First-principles data

With r2SCAN meta-GGA, we obtain for a Ge dangling bond (backed by two Si and one Ge) with added NH2 near the interface of SiO2 on relaxed Si0.5Ge0.5(001) (0.9 Å from interface 1 on the Si<sub>0.5</sub>Ge<sub>0.5</sub> side) (remark: one site in one model; shallow levels aren't counted; a lower structure may be missing) a stable charge from the valence band maximum to the conduction band minimum of Si<sub>0.5</sub>Ge<sub>0.5</sub> of 0.00 e.